{"compound": "YCu6Ga6", "space_group": "C2/m", "system": "neutral Cu vacancy (site 2 of 2), 26-atom cell, from the pure elements", "method": "HSE", "remark": "doubtful: it includes the strain energy of another functional's geometry", "ΔEf [eV]": 0.92}
{"compound": "Ti2AgAl3", "space_group": "No. 156", "system": "neutral Al-on-Ag antisite defect (Al_Ag), 24 atoms per supercell, pure elements as reference", "method": "r²SCAN", "ΔEf [eV]": 0.28}
{"compound": "Rh3S8", "space_group": "No. 148", "system": "neutral S self-interstitial (S_i), supercell size: 33 atoms, chemical potential limit: Rh-rich", "method": "BEEF-vdW", "remark": "doubtful: it includes the strain energy of another functional's geometry", "ΔEf [eV]": 3.92}
{"compound": "Cs2Cu3SnF12", "space_group": "No. 166", "system": "neutral Cu vacancy defect (Vac_Cu), 36 atoms per supercell, pure elements as reference", "method": "rMS-RPBEl", "remark": "not the ground state; doubtful: it includes the strain energy of another functional's geometry", "ΔEf [eV]": 3.36}
{"compound": "ordered Mg0.2Zn0.8Se0.8Te0.2", "space_group": "No. 8", "system": "neutral interstitial Li atom (Li_i), 30 atoms per supercell, pure elements as reference", "method": "vdW-DF-cx", "remark": "doubtful: it includes the strain energy of another functional's geometry", "ΔEf [eV]": 0.66}
{"compound": "NiAgCu5", "space_group": "No. 107", "system": "neutral Ag vacancy defect (Vac_Ag), 35 atoms per supercell, pure elements as reference", "method": "HSE", "remark": "doubtful: it includes the strain energy of another functional's geometry", "ΔEf [eV]": 0.23}
{"compound": "Sc3CoAg2", "space_group": "No. 65", "system": "neutral Ag vacancy defect (Vac_Ag) (next to 6 Ag and 8 Sc), 36 atoms per supercell, pure elements as reference", "method": "r²SCAN", "ΔEf [eV]": 1.39}
{"compound": "La3Ir7Cu2", "space_group": "No. 12", "system": "neutral Ir vacancy defect (Vac_Ir) (7-fold site), 36 atoms per supercell, pure elements as reference", "method": "GGA-PBEsol", "ΔEf [eV]": 1.72}
{"compound": "Hf3TaC2N2", "space_group": "Cmmm", "system": "neutral Ta vacancy, 32-atom cell, from the pure elements", "method": "r²SCAN", "ΔEf [eV]": 1.98}
{"compound": "ordered ZnS0.125Se0.125Te0.75", "space_group": "No. 25", "system": "neutral Te self-interstitial (Te_i), 32 atoms per supercell, pure elements as reference", "method": "MACE-MPA-0+D3(BJ) (machine-learned potential)", "ΔEf [eV]": 2.03}
{"compound": "SrTiF5", "space_group": "No. 15", "system": "neutral Ti-on-Sr antisite defect (Ti_Sr), 28 atoms per supercell, pure elements as reference", "method": "r2SCAN+rVV10", "ΔEf [eV]": 3.76}
{"compound": "AuInSn", "space_group": "No. 8", "system": "neutral Au vacancy defect (Vac_Au) (site 1 of 4), 36 atoms per supercell, pure elements as reference", "method": "GGA-PBEsol", "ΔEf [eV]": 1.10}
{"compound": "ordered InP0.75As0.125Sb0.125", "space_group": "No. 6", "system": "neutral As self-interstitial (As_i), 32 atoms per supercell, pure elements as reference", "method": "PET-OMat-S (machine-learned potential)", "ΔEf [eV]": 2.34}
{"compound": "B4P3As", "space_group": "P3m1", "system": "neutral B vacancy (site 3 of 4), 32-atom cell, from the pure elements", "method": "vdW-DF-cx", "remark": "doubtful: it includes the strain energy of another functional's geometry", "ΔEf [eV]": 2.01}
{"compound": "Sr2Rh2GeSi", "space_group": "P4mm", "system": "neutral Si interstitial, 24-atom cell, from the pure elements", "method": "r²SCAN", "ΔEf [eV]": -0.20}
{"compound": "Mg3Rh2NiIn3", "space_group": "P-62m", "system": "neutral Mg-on-Rh antisite, 27-atom cell, from the pure elements", "method": "SOGGA", "remark": "doubtful: it includes the strain energy of another functional's geometry", "ΔEf [eV]": 0.75}
{"compound": "Sr2Zn7Al", "space_group": "No. 115", "system": "neutral Zn vacancy defect (Vac_Zn) (site 4 of 5), 30 atoms per supercell, pure elements as reference", "method": "GGA-PBEsol", "remark": "doubtful: it relaxed to a cell whose proportions differ from the given one's by over 8%", "ΔEf [eV]": 1.07}
{"compound": "ordered MgSn0.5Si0.5N2", "space_group": "No. 17", "system": "neutral Sn vacancy defect (Vac_Sn), 32 atoms per supercell, pure elements as reference", "method": "GGA-PBEsol", "ΔEf [eV]": 8.03}
{"compound": "AgCu6", "space_group": "No. 148", "system": "neutral Cu vacancy defect (Vac_Cu), supercell size: 28 atoms, chemical potential limit: Cu-rich", "method": "r²SCAN", "ΔEf [eV]": 1.03}
{"compound": "Sr3LaPt8", "space_group": "No. 8", "system": "neutral La-on-Sr antisite defect (La_Sr) (next to 1 La, 12 Pt and 3 Sr), 36 atoms per supercell, pure elements as reference", "method": "PET-OMAD-S (machine-learned potential)", "ΔEf [eV]": -0.95}
{"compound": "MoCo2Al", "space_group": "No. 123", "system": "neutral Al vacancy defect (Vac_Al), 32 atoms per supercell, pure elements as reference", "method": "r2SCAN+rVV10", "ΔEf [eV]": 3.58}
{"compound": "K2CdN12", "space_group": "No. 12", "system": "neutral K vacancy defect (Vac_K), 45 atoms per supercell, pure elements as reference", "method": "vdW-DF2", "remark": "doubtful: it includes the strain energy of another functional's geometry", "ΔEf [eV]": 4.38}
{"compound": "CaScAsO", "space_group": "No. 51", "system": "neutral As-on-Sc antisite defect (As_Sc), 32 atoms per supercell, pure elements as reference", "method": "PET-OMAD-S (machine-learned potential)", "remark": "doubtful: the cell isn't fully relaxed", "ΔEf [eV]": 4.74}
{"compound": "Ca4PAsBr2", "space_group": "No. 10", "system": "neutral Ca vacancy defect (Vac_Ca) (next to 1 As, 3 Br and 2 P), 32 atoms per supercell, pure elements as reference", "method": "vdW-DF", "remark": "doubtful: it includes the strain energy of another functional's geometry", "ΔEf [eV]": 4.38}
{"compound": "In2Ga4AlSb7", "space_group": "No. 44", "system": "neutral Al-on-In antisite defect (Al_In), 28 atoms per supercell, pure elements as reference", "method": "r2SCAN+SOC", "remark": "doubtful: it includes the strain energy of another functional's geometry", "ΔEf [eV]": -0.09}
{"compound": "Si15C", "space_group": "Cmm2", "system": "neutral Si vacancy (site 5 of 7), 32-atom cell, Si-rich", "method": "GGA-PBEsol", "remark": "doubtful: a label or description may not fit the structure that was computed", "ΔEf [eV]": 2.70}
{"compound": "PbBi2S4", "space_group": "R-3m", "system": "neutral Bi vacancy, 28-atom cell, from the pure elements", "method": "rVV10", "ΔEf [eV]": 3.85}
{"compound": "K2NaCrH6", "space_group": "No. 225", "system": "neutral Cr self-interstitial (Cr_i), 30 atoms per supercell, pure elements as reference", "method": "LDA", "remark": "doubtful: it includes the strain energy of another functional's geometry", "ΔEf [eV]": 3.80}
{"compound": "Pb4SnSeTe4", "space_group": "No. 107", "system": "neutral Te vacancy defect (Vac_Te) (site 1 of 4), 30 atoms per supercell, pure elements as reference", "method": "PET-MAD-S 1.6 (machine-learned potential)", "ΔEf [eV]": 2.35}
{"compound": "YAu2Al4Si", "space_group": "No. 129", "system": "neutral Si-on-Au antisite defect (Si_Au) (5-fold site), 32 atoms per supercell, pure elements as reference", "method": "optB86b-vdW", "remark": "doubtful: it includes the strain energy of another functional's geometry", "ΔEf [eV]": 2.20}
{"compound": "Fr2ScTlBr6", "space_group": "No. 225", "system": "neutral Sc-on-Br antisite defect (Sc_Br), 30 atoms per supercell, pure elements as reference", "method": "r2SCAN+D3(BJ)-ATM", "ΔEf [eV]": 6.34}
{"compound": "BaSr2O", "space_group": "No. 227", "system": "neutral Sr vacancy defect (Vac_Sr), 32 atoms per supercell, pure elements as reference", "method": "GGA-PBEsol", "remark": "doubtful", "ΔEf [eV]": 0.34}